DFT results

Within r2SCAN meta-GGA, the (10-10) MgNi<sub>3</sub> surface in No. 194 (8.9 Å thick layer) is found to have a work function φ of 3.87 eV. the (111) L12 TiIr<sub>3</sub> surface in No. 221 (11.1 Å thick layer) was studied in DFT (PBEsol), where its work function φ equals 5.15 eV.